Simulation summary

4H-CSi (P6_3mc, No. 186), As_Si-V_Si, 4H polytype, charge -2, spin 1/2, on the quasi-cubic site of Si and the quasi-cubic site of Si, about C1 symmetry, nucleus: Si with 4 C at 1.83 to 1.91 Å, 1.83 Å from the atom with the most spin
functional: HSE06
remark: the isotropic part lacks core polarization
principal ²⁹Si hyperfine value (smallest in size): 31.1 MHz
principal ²⁹Si hyperfine value (middle in size): 31.2 MHz
principal ²⁹Si hyperfine value (largest in size): 33.3 MHz

Si, C_Si-F_i, charge 0, spin 1/2, about Cs symmetry, nucleus: Si with 4 Si at 2.33 to 2.39 Å, 2.39 Å from the atom with the most spin, mean of 2 alike
functional: HSE06
remark: this charge is never the stable one; probably depends on the cell's size; the isotropic part lacks core polarization
principal ²⁹Si hyperfine value (smallest in size): -50.3 MHz
principal ²⁹Si hyperfine value (middle in size): -51.6 MHz
principal ²⁹Si hyperfine value (largest in size): -58.6 MHz

alpha-quartz O2Si (P3_221, No. 154), Al_Si-H_i, charge +1, spin 1/2, about C1 symmetry, nucleus: Si with 4 O at 1.60 to 1.61 Å, 3.66 Å from the atom with the most spin
functional: HSE06
remark: HSE06, which gave the structure, may spread the hole too far; the isotropic part lacks core polarization
principal ²⁹Si hyperfine value (smallest in size): 9.07 MHz
principal ²⁹Si hyperfine value (middle in size): 10.3 MHz
principal ²⁹Si hyperfine value (largest in size): 10.5 MHz

zircon-type HfO4Si, F_O defect, charge 0, spin 1/2, about Cs symmetry, nucleus: Si with 3 O at 1.61 to 1.62 Å and 1 Si at 2.66 Å, with the most spin
functional: HSE06
remark: this charge is never the stable one; the isotropic part lacks core polarization
principal ²⁹Si hyperfine value (smallest in size): -752 MHz
principal ²⁹Si hyperfine value (middle in size): -753 MHz
principal ²⁹Si hyperfine value (largest in size): -900 MHz